Simulation summary

Crystal & Symmetry & Case & Theory & Remark & Result \\
\hline
yttrium-doped Hf$_{0.5}$Zr$_{0.5}$O$_2$, antipolar orthorhombic phase (Pbca), 12.5% of cation sites doped, 3.12% of oxygen sites vacant as compensation & - & in-plane cell vectors of the polar phase's (001) plane scaled by 0% biaxial strain, own orientation of lowest energy, one special quasi-random Hf$_{14}$Zr$_{14}$Y$_4$O$_{62}$ cell & HSE06 on r2SCAN+rVV10 geometries & not checked against measurements & HOMO energy relative to the polar Pca2_1 film, anion-aligned -0.07 eV; conduction-band-minimum shift from the polar Pca21 film's value, anion-aligned -0.07 eV \\
sphalerite ZnTe & - & interstitial manganese atom ($\mathrm{Mn_{i}}$) & hybrid DFT (HSE06) & the guest may have taken a host atom's site & d$_{min}$(Mn–Zn), q = +1 2.55 angstrom; d$_{min}$(Mn–Zn), q = 0 2.57 angstrom \\
cubic Si & No. 227 & substitutional W on the Si site at the interstitial-type Frank partial dislocation, Burgers vector 1/3⟨111⟩, line along ⟨110⟩, fault plane (111), core structure: 5/7 ring, with every atom fourfold, one defect per 15.4 Å of line & HSE06 on r2SCAN geometries & the same calculation in r2SCAN missed its lab check & defect–dislocation interaction energy, attraction counted as positive, Fermi energy 0.19 eV above the valence band edge 1.52 eV; defect–dislocation interaction energy, attraction counted as positive, Fermi energy 0.8 eV above the valence band edge 1.57 eV \\
diffusion of the Si self-interstitial along the coincidence interface of tetragonal MoSi2(110) with β-Si3N4(0001) & - & commensurate 3:1 interface supercell, rotated 29.9°, Si$_3$N$_4$ strained 3.1%/2.8% & DFT (r2SCAN) & this method missed its lab check; an idealized interface; may depend on the cell's width & migration barrier in the easiest direction minus the bulk's, plus the segregation energy -4.18 eV \\
[RuO(OH)$_4$](aq) + C$_2$H$_4$O$_2$(aq) = [RuO$_2$(C$_2$H$_3$O$_2$)(OH)(H$_2$O)](aq) + H$_2$O & - & ligand, in any protonation state: acetate & ωB97M-V/SMD//B3LYP-D4 with no outer waters & not checked against measurements, and ωB97M-V/SMD's mean absolute error on binding constants is 9.3 log units & decimal logarithm of the equilibrium constant K at 25 °C -3.6; standard reaction free energy ΔG° at 25 °C 20.3 kJ/mol \\
rhombohedral AlF$_3$ & - & lead atom occupying an aluminum lattice site ($\mathrm{Pb_{Al}}$) & DD-RSH-CAM & this method missed its lab check on levels & no-phonon line energy for hole trapping by the defect in charge state 0 7.90 eV; relaxation energy E$_{rel}$ (hole capture, initial charge 0) 2.18 eV; mean phonon energy E$_{ph}$ for capture of a hole by the 0 charge state 79 meV; S (Huang–Rhys, lower bound) for h⁺ capture at q = 0 27.7; classical barrier height E$_b$ for nonradiative h⁺ capture at q = 0 3.75 eV; emission maximum assuming radiative hole capture by a center of charge 0 5.72 eV \\
alpha-Al2O3 & R-3c & N on O's site next to interstitial Cu, charge +3, spin 3/2, about C1 symmetry, nucleus: Cu with 5 O at 1.91 to 1.98 Å, 1 N at 1.93 Å and 1 Al at 2.28 Å, part of the defect, 1.93 Å from the atom with the most spin & PBEsol on HSE06 geometries & transition-metal guests' couplings missed their lab check; the orbital term is left out, and may be large & anisotropic part (A∥ − A$_{iso}$)/2 of the ⁶³Cu hyperfine interaction -8.23 MHz \\
(001)-oriented monoclinic HfO$_2$ on amorphous SiO$_2$ & - & Si atom (bonded to 4 O at 1.62 to 1.67 Å; 5.1 Å from the defect's centre; 0.6 Å into the amorphous SiO2 from the interface) at interstitial H (charge +1; 0.6 Å into the amorphous SiO2 from the interface) in a stack & HSE06 ΔSCF & atoms' shifts narrowly missed their lab check; one small model of the interface; the frozen core made Si's shifts 12% too large in test molecules & Si 2p core-level shift relative to the same atom in the defect-free structure 0.30 eV \\
a-InGaO (In:Ga = 1:2) & - & O atom (bonded to 4 In; to 3 In without the defect; 3.74 Å from the defect) at an O vacancy holding one H (charge -1; as H on metal; the missing O was bonded to 1 In and 3 Ga; nearest metals Ga at 1.4 Å, Ga at 2.0 Å, Ga at 2.3 Å, In at 3.1 Å and Ga at 3.3 Å) & HSE06 on r2SCAN geometries & such values missed their lab check; a learned potential made the glass; metals trap two of the electrons, and in HSE06 such forms are almost never as stable as charge +1 & NQCC C_Q for ¹⁷O -3.97 MHz \\
dissociation of adsorbed CH$_3$NCH into adsorbed CH$_3$NC and H on Ni(111) & - & - & harmonic transition-state theory on optB88-vdW//rev-vdW-DF2 & the same calculation in rev-vdW-DF2 missed its lab check on barriers & log10 k$_{fwd}$ (s⁻¹) at 200 °C 6.6; log10 k$_{fwd}$ (s⁻¹) at 300 °C 7.9; log10 k$_{fwd}$ (s⁻¹) at 400 °C 8.8; log₁₀(k_−1/s⁻¹), reverse step, per site with θ = 1 for each reacting adsorbate, T = 300 °C 3.6 \\
α-quartz SiO2 & P3221 & Al on Si's site next to F on O's site, in its lowest form at each charge & DFT (r2SCAN) & not checked against measurements & minimum principal component of the elastic dipole tensor for q = 0 (positive = expansive) 0.4 eV; intermediate principal elastic dipole component, charge 0 (sign convention: positive = expansive) 1.7 eV; largest principal value of the elastic dipole tensor in charge state 0 (positive for lattice expansion) 3.7 eV \\
3C-SiC & F-43m & Cu on C's site, neutral, 3 unpaired electrons & HSE06 (partly with r2SCAN force constants) + T-matrix and Boltzmann transport & the same calculation in r2SCAN missed its lab check; leaves out scattering by the defect's spin or reorientation; may not be converged in the phonon mesh; rough, as it's largely extrapolated to long waves; from a small supercell, whose images affect the defect strongly & lattice thermal conductivity at 300 K for a defect concentration of 1 × 10²¹ cm⁻³ 77.6 W m-1 K-1 \\
rock-salt CaO with 4 Zn for Ca in 16 formula units & - & one quasi-random cell, stress-free, space group Cm, pseudocubic axes a ≤ b ≤ c, single domain at 0 K and fixed strain & DFT (LDA) & not checked against measurements; functionals give different space groups; the cell is polar, so this may be a frozen ferroelectric's response & ΔD/(ε$_0$ ΔE) along b between E = ±1 MV/cm 34.3; b-axis induced polarization at E = 1 MV/cm (stiffer bias polarity) 2.94 μC/cm2; volumetric capacitive energy density at 1 MV cm⁻¹ along b, for the field sign giving the smaller induced polarization 1.45 J/cm³; change in polarization on applying 1 MV/cm along the softer of the ±b directions 2.96 μC/cm2; energy storage density at 1 MV/cm along b, in the softer direction 1.46 J/cm³ \\
first intermediate in the aqueous cleavage of the Nb-N bond of NbO(OH)2-NHNbO(OH)2 (a cluster model of the oxidised surface of a nitride of Nb) by H3PO4 & - & 3 further explicit waters, etchant at 1 mol/L, a path on which the metal first binds the new group; at this point: with the bond whole and a new group other than water on the metal & ωB97M-V/SMD//B3LYP-D4 & - & WBI of the Nb–N bond to the leaving group 0.48 \\
bare (111)-oriented silver surface & - & surface Ag atom (bonded to 9 Ag, and to Zn of the adsorbate; level with the adsorbate-free surface's top heavy atom; one of 3 alike) beside the adsorbed product of the step ZnEt2 → ZnEt* + Et*, θ = 0.87 nm⁻² & r2SCAN on r2SCAN+rVV10 geometries & the product may have lower forms & ground-state partial charge on Ag from Bader analysis -0.08 e; Ag Bader charge (core-hole state, incl. hole charge) 0.33 e; range of initial-state Ag 3d5/2 core-level shifts among like atoms (max − min) 0.07 eV \\
cubic Ta & No. 229 & substitutional iron ($\mathrm{Fe_{Ta}}$) & DFT (r2SCAN) & not checked against measurements & solution energy of Fe relative to bulk Fe 0.41 eV \\
gas-phase reaction W(PF3)5 → W(PF3)4 + PF3 & - & - & a collision-limit estimate on ωB97M(2)//PBE0-D3(BJ) & not checked against measurements & upper-bound log10 k(p→∞) at 200 °C, with k in s⁻¹ -2.8; upper-bound log10 k(p→∞) at 300 °C, with k in s⁻¹ 1.0; upper-bound log10 k(p→∞) at 400 °C, with k in s⁻¹ 3.6 \\
amorphous HfO2 with 6.7 OH per nm², then modified (added HF: 0.8 per nm²) & - & recoil ejection of F from the surface, single trajectory, F bonded to 1 surface Hf atom and 0.48 Å lower than the highest atom, given 8.904 eV of kinetic energy along the outward normal, 1.19 nm² supercell, T = 0 K & r2SCAN molecular dynamics & the fragment may still share charge with the slab where its flight was stopped; a learned potential made the glass & spin moment inside the atomic spheres of the fluorine at 5.79 fs 0.00 μ_B; spin moment inside the atomic spheres of the fluorine at 12.06 fs 0.00 μ_B; spin moment inside the atomic spheres of the fluorine at 17.75 fs 0.00 μ_B; spin moment inside the atomic spheres of the fluorine at 25.09 fs 0.00 μ_B; spin moment inside the atomic spheres of the fluorine at 33 fs 0.00 μ_B; spin moment inside the atomic spheres of the fluorine at 39.98 fs 0.00 μ_B \\
a-InZnO (In:Zn = 1:5) & - & 13 O atoms (those within 4 Å of the defect) at an O vacancy (charge +2; the missing O was bonded to 4 Zn; nearest metals Zn at 2.1 Å, Zn at 2.4 Å, Zn at 2.5 Å, Zn at 3.1 Å and Zn at 3.2 Å) & DFT (r2SCAN) & not checked against measurements; a learned potential made the glass; includes a lasting rearrangement of the glass; without the cell's charged background, about 0.2 eV higher per unit of positive charge & site-averaged initial-state O 1s CLBE shift relative to the same sites without the defect 0.16 eV \\
Al(CH3CH(CH2)CH3)3Cl adsorbed on Al/Cu-terminated η2-CuAl(001) (axes b < c < a) & - & - & RPBE//rev-vdW-DF2 & the same calculation in rev-vdW-DF2 missed its lab check & E$_f$ (vs. Al(s), CH$_4$(g), HCl(g), H$_2$(g)) 8.39 eV \\
an O vacancy in amorphous In-Al-Zn oxide (In:Al:Zn = 3:1:2) & - & mean over sites, Fermi level at the conduction band minimum, against ½O2 & DFT (r2SCAN) & a learned potential made the glass; not checked against measurements & defect formation energy E^f[X^q] for q = +2 2.86 eV \\
diamond-cubic Ge & - & substitutional mercury ($\mathrm{Hg_{Ge}}$), lowest-energy configuration for each charge state & hybrid DFT (HSE06) & - & lowest principal value of the force dipole tensor at defect charge q = -1, Fermi level at the top of the valence band (positive when it dilates the crystal) -0.1 eV; elastic dipole P$_{mid}$ (intermediate eigenvalue, positive for outward expansion of the crystal), charge -1, E$_F$ = VBM 7.4 eV; largest principal value of the elastic dipole tensor in charge state -1 with the Fermi level at the VBM (positive for lattice expansion) 7.4 eV \\
hydrogen interstitial defect in amorphous In-Ga-Mg oxide of metal composition In:Ga:Mg = 1:1:1 & - & structure 1, 154 atoms per cell, E$_F$ = E$_C$, μ = ½E(H$_2$) & DFT (r2SCAN) & a learned potential made the glass; not checked against measurements & ΔE$_f$(q = -1) at the lowest-energy site, with q = -1 limited to the hydride 0.56 eV \\
amorphous Si$_3$N$_4$ terminated with 4.3 F atoms and 4.3 NH groups per nm² & - & etch step (*N)SiF3 + CF4(g) → *N(CF3) + SiF4(g) (CF4 breaking the last Si-N back bond; once the site has reacted with 2 HF), Si site, reactant r(Si-F) = 1.57, 1.58, 1.58 Å and r(Si-N) = 1.67 Å, rupture of the 1.67 Å bond, A$_{cell}$ = 1.16 nm² & r2SCAN+rVV10 & not checked against measurements; one patch of a glass that a learned potential made; one site of one small amorphous model; the surface is metastable, as it has a lower form & adsorption energy of the pre-reaction complex (negative if exothermic) -0.36 eV \\
iridium thermal ALD on an Ir(111) substrate with [Ir(Cp)(cod)] as precursor and O$_2$ and NH$_3$ as first and second co-reactants & - & doses: 10 Pa for 2 s then 100 Pa for 10 s then 100 Pa for 10 s, with 5 s purges, cod: 1,5-cyclooctadiene & a mean-field microkinetic model on optB88-vdW//rev-vdW-DF2 (worse than guessing on published processes) & this model missed its lab check; the model has no sink for the precursor's carbon, so any that stays limits growth; self-limited growth & net Ir gain per ALD cycle at a substrate temperature of 300 °C 0.63 atoms/nm² \\
Mo(110) with no preadsorbed species & - & band of the bend of CH bonded to two C and Co (mixed with the C-C stretch of CH bonded to two C and Co; the highest in wavenumber of 6 such; 2 modes per cell) at the reacting site after the step CoCp(CO)2 → Co(C5H5)(CO)* + CO*, 1.1 nm² per periodic cell & rev-vdW-DF2 & not checked against measurements; the product may have lower forms & out-of-plane IR intensity per cell 0.6 km/mol \\
amorphous Ga-Zn oxide (Ga:Zn = 2:1) & - & Zn atom (neighbours O at 1.89, 1.93 and 1.96 Å; nearest metal Zn at 2.90 Å; 2.07 Å from the defect) at an O vacancy (charge +1; the missing O was bonded to 2 Ga and 1 Zn; nearest metals Ga at 1.7 Å, Ga at 1.7 Å, Zn at 2.1 Å, Zn at 3.6 Å and Zn at 3.8 Å) & DFT (r2SCAN) & not checked against measurements; a learned potential made the glass; the isotropic part lacks core polarization; this form is never the stable one in HSE06 & isotropic HFCC of ⁶⁷Zn -6.0 MHz; ⁶⁷Zn hyperfine coupling A$_{xx}$ (smallest-magnitude principal value) 0.1 MHz; ⁶⁷Zn hyperfine coupling A$_{yy}$ (intermediate-magnitude principal value) -8.1 MHz; ⁶⁷Zn HFC tensor principal value of greatest magnitude -10.1 MHz \\
the gas-phase protolysis Rh(EtCp)(chd) + HCOOH → Rh(HCOO)(chd) + EtCpH & - & EtCpH: 1-ethylcyclopentadiene, chd: 1,3-cyclohexadiene & ωB97X-D3(BJ) & - & distance between the Rh and C atoms of the reacting bond in the first reactant 2.21 angstrom; Mayer bond order (MBO) of the reactive Rh–C bond in the first reactant 1.84; q$_{Hirshfeld}$(Rh) in the first reactant 0.33 e; r(H-O) for the reacting bond of reactant 2 0.97 angstrom; Mayer bond order of the reacting H-O bond in the second reactant 0.95 \\
elementary step cyclo[CH(SiI)CHCHCHCH]* → cyclo[CH(Si)CHCHCHCH]* + I* on Si-terminated C49 TiSi$_2$(021), axes a < c < b & - & - & r2SCAN+rVV10//rev-vdW-DF2 & not checked against measurements & reaction energy with each species adsorbed separately -0.36 eV \\
the reaction SiH3N(CH3)2* → N(CH3)2* + SiH3* on Ni/Si-terminated NiSi(111) precovered with 3.5 N(CH3)2 per nm² & - & 1.16 nm² cell & harmonic transition-state theory on optB88-vdW//rev-vdW-DF2 & the same calculation in rev-vdW-DF2 missed its lab check on clean surfaces' barriers; an adsorbed state may be short-lived; the barrier may be far too high, as the path may not begin at the reactant's lowest pose; the layer rearranges into a higher form than its reference, and a lower one may exist; getting through the layer probably has a higher barrier; may be too fast, as any rise to the separated fragments isn't counted & log10 k$_{fwd}$ (s⁻¹) at 200 °C -0.6; log10 k$_{fwd}$ (s⁻¹) at 300 °C 1.2; log10 k$_{fwd}$ (s⁻¹) at 400 °C 2.5 \\
orthorhombic Hf0.5Zr0.5O2(100) on amorphous SiO2 & - & Si atom (bonded to 3 O at 1.63 to 1.70 Å and 1 Al at 2.53 Å; bonded to the added Al; at the interface) at an O vacancy with 2 Al in place of Hf and Zr beside it (charge -2; 1.0 Å into the orthorhombic Hf0.5Zr0.5O2 from the interface) in a stack & PBEsol ΔSCF on HSE06 geometries & atoms' shifts narrowly missed their lab check; one small model of the interface; the alloy is an ordered stand-in; the frozen core made Si's shifts 12% too large in test molecules & ΔBE(Si 2p) vs. the interior mean of defect-free amorphous SiO$_2$ -1.95 eV; Si 2p core-level shift in the initial-state approximation, relative to the average for atoms inside the amorphous SiO$_2$ in the absence of the defect -1.06 eV; Si 2p binding energy shift arising from final-state effects, relative to the average line inside the amorphous SiO$_2$ in the absence of the defect -0.89 eV \\
the reaction Cu(hfac)2* + H* → Cu(hfac)* + Hhfac* on Al-terminated θ-CuAl2(001) precovered with 10.9 H per nm² & - & 1.83 nm² cell, Hhfac: hexafluoroacetylacetone (enol), hfac: hexafluoroacetylacetonate & RPBE//rev-vdW-DF2 & the surface itself rearranges; the layer rearranges into a higher form than its reference, and a lower one may exist; only an estimate, as no saddle converged; the clean surface's cell may differ in width; it binds differently on the clean surface & change in apparent activation energy relative to the clean surface, both measured from the gas phase 2.22 eV \\